DFT results

Q: What does HISS give for an N vacancy near the SiO2/Si3N4 interface (interface 2, depth 6.2 Å into a-Si3N4, 3 silicon neighbors) (remark: one site in one model; the same calculation in HSE06 missed its lab check)?
A: The E(0/-1) − EV, with EV of amorphous Si3N4 is 3.39 eV and the E(-1/-3) − EV, with EV of amorphous Si3N4 is 3.90 eV.